Computed values

At the rev-vdW-DF2 level, an ordered monolayer of the amine C8H19N (R-NH2 → RNH2*, R = octyl) on adsorbate-free Al(111) surface (4.84 molecules per square nanometre, with 1 in the computational cell) (remark: this kind of calculation missed its lab check; such tilts were far too large) shows a tail tilt angle θ from the surface normal of 31 °.